formula; space group; method; average volume per atom [Å^3/atom]
CsCu2AsO4; I-42d, tetragonal; r2SCAN+U; 19
Y2HPO2; Cmcm, orthorhombic; r2SCAN+D4; 14
Ga3AlTeSe3; P3m1, trigonal; r2SCAN+D4; 26
YRhB2O6; C2/c, monoclinic; r2SCAN meta-GGA; 9
Mg2PdCuSnSb; R3m, rhombohedral; r2SCAN+rVV10; 20
Cs4PrDy2BiSeS7; R3m, rhombohedral; r2SCAN meta-GGA; 31
BaCdPF; P4/nmm, tetragonal; r2SCAN meta-GGA; 23
AgCu8Be4AuSi4B2S20; I-4, tetragonal; r2SCAN meta-GGA; 16